DFT results

| compound | space group | case | functional | remark | result | measured |
|---|---|---|---|---|---|---|
| Al$_{4}$CO$_{4}$ (aluminum tetraoxycarbide) | No. 36 | - | HSE06+BSE | - | reflectance at 589 nm 9.871 %; index of refraction at 589 nm 1.916 | Al4CO4 (orthorhombic): refractive index = 1.985 (at 589 nm, least principal value) |
| Fe2 Ir7 Mn1 Ni2 | No. 35 | - | PET-OMat-S (machine-learned potential) | - | volume 13.3 Å³/atom | - |
| Ca3CdS4 | Pmmm | - | HSE06 | - | ρ 3.330 g/cm³; mean NN distance 2.796 angstrom; length of lattice vector a 3.998 angstrom; b 5.662 angstrom; lattice parameter c 7.949 angstrom; average distance from the S site to its 6 nearest neighbors 2.823 angstrom | - |
| Cu1 Fe3 Ni7 Pt1 | No. 47 | - | r2SCAN | - | enthalpy of formation -0.13 eV per atom | - |
| Ca1 Se2 | No. 15 | - | LDA | doubtful: it includes the strain energy of another functional's geometry | enthalpy of formation -1.29 eV per atom | - |
| Ca1 H6 Lu1 Na1 | No. 174 | - | PBEsol | - | volume 10.5 Å³/atom | - |
| Ba1 Er2 Mn1 O5 | No. 71 | - | PBEsol | - | net magnetization 1.07 Bohr magnetons per atom | - |
| Cu4 Ti3 | No. 139 | -1.6% axial strain in the [001] direction | PBEsol | - | calculated band gap 0.00 eV | - |
| Al4 Cu5 | No. 139 | - | PBEsol | - | mean density of states in a window of roughly ±0.2 eV centred on E$_{F}$ 0.339 states/eV per atom | - |
| Al2 Li2 S6 Si1 | No. 9 | - | r2SCANh | - | calculated minimum vertical band gap 4.085 eV | - |
| C$_{4}$H$_{6}$AuF$_{6}$N$_{2}$P | No. 205 | -2% axial strain in the [110] direction | rVV10 | doubtful: the cell may not be fully relaxed | energy difference ΔE with respect to the unstrained lattice 0.176 meV per atom | - |
| As2 S1 Sc3 | No. 164 | - | PBEsol | - | mean density of states in a window of roughly ±0.2 eV centred on E$_{F}$ 0.298 states/eV per atom; polycrystalline shear modulus in the Voigt-Reuss-Hill approximation 63.24 GPa; aggregate Young's modulus Y (VRH) 155.6 GPa; elastic tensor component C$_{11}$ 174.3 GPa; elastic tensor component C$_{12}$ 48.50 GPa; elastic tensor component C$_{13}$ 65.14 GPa | - |
| zinc-blende SiGe | - | -1% axial strain in the [001] direction | r2SCAN | - | volume 21.2 Å³/atom | - |
| stannite Ag$_{2}$ZnSiSe$_{4}$ | No. 121 | - | HSE06 | - | length of lattice vector a 5.589 angstrom; lattice parameter c 12.50 angstrom; ρ 5.317 g/cm³; mean NN distance 2.409 angstrom; shortest Ag–X distance (X in the first shell) 2.654 angstrom; longest Ag–X distance (X = first-shell neighbor) 2.654 angstrom | - |
| Co3 Pd1 Pt1 | No. 44 | - | HSE06 | - | calculated band gap 0.00 eV | - |
| Ge2 Mg1 O5 Sn2 | No. 8 | cell parameters taken from MgCd$_{2}$Sn$_{2}$O$_{5}$ | PBEsol | doubtful: a control may not isolate what it is meant to, or may not be quite as described | hole effective mass (harmonic mean over directions) 1.266 m_e | - |
| Ba2 Ge1 Se4 | No. 11 | (100) plane strained biaxially by +3%, remaining dimensions unchanged | PBEsol | - | electron effective mass m* 0.33 m_e | - |
| CuAlGaTe4 | P222 | - | TASK | - | mean density of states in a window of roughly ±0.2 eV centred on E$_{F}$ 0.498 states/eV per atom | - |
| Au7 Ge1 | No. 225 | - | r2SCAN | - | volume 17.7 Å³/atom | - |
| Mo1 S6 Se2 Ti3 | No. 12 | cell parameters taken from MoSn$_{3}$S$_{6}$Se$_{2}$ | PBEsol | - | mean density of states in a window of roughly ±0.4 eV centred on E$_{F}$ 0.528 states/eV per atom | - |
| Pb1 S1 Se3 Zn3 | No. 25 | +0.5% axial strain in the [010] direction | PET-MAD-S 1.6 (machine-learned potential) | - | volume 25.2 Å³/atom | - |
| Li7 O6 Ta1 | No. 146 | -0.5% biaxial strain parallel to (10-10) | GW (G0W0@r2SCAN) | - | calculated minimum vertical band gap 7.309 eV | - |
| C4 Cr1 W2 Zr1 | No. 160 | - | r2SCAN | - | mean density of states in a window of roughly ±0.2 eV centred on E$_{F}$ 0.355 states/eV per atom; spin polarization around the Fermi energy -6.61 %; largest atomic spin magnetic moment 2.434 μB | - |
| C$_{2}$H$_{2}$N$_{2}$O | No. 62 | at 4 gigapascals | rVV10 | - | calculated minimum vertical band gap 3.549 eV | - |